DFT results

zirconium germanide ZrGe3 (space group Cmcm), (001) facet, 11.5 Å slab / HLE16 (remark: doubtful) / WF: 4.99 eV
WNi3 (space group I4/mmm), (100) surface, 8.9 Å film / HSE (remark: doubtful: it includes the strain energy of another functional's geometry) / surface energy: 2.91 J m⁻²